[PBEsol] Ni8Mg3MnSn4 (Pm-3m, #221): total magnetic moment per atom = 0.23 μB/atom
[MACE-MPA-0 (machine-learned potential)] YScIn2N4 (R-3m), (11-20) surface, 6.7 Å film: surface energy σ = 1.48 J/m²
[PBE] RhPt (P4/mmm, #123), neutral Va_Pt defect, 32-site supercell, μ_Rh at the Rh-rich limit: energy of formation = 1.39 eV
[PBEsol] β-tritin tetranitride (P63/m, #176), Al_Sn defect, substitution level 1/12: substitution energy = -1.60 eV
[r²SCAN] GaBSb2 (R3m), (11-20) surface, 6.0 Å film (remark: doubtful: it includes the strain energy of another functional's geometry): surface energy σ = 0.52 J/m²
[PBEsol+D3(BJ)] Al2AsSb (P-4m2), neutral Sb-on-As antisite, 32-atom cell, from the pure elements (remark: doubtful: it includes the strain energy of another functional's geometry): energy of formation = 0.37 eV
[r²SCAN] Be4SeS3 (P-43m, #215): average volume per atom = 15.1 Å³ per atom
[MACE-MPA-0 (machine-learned potential)] AlGa3Sb4 (P3m1, #156): average volume per atom = 29.8 Å³ per atom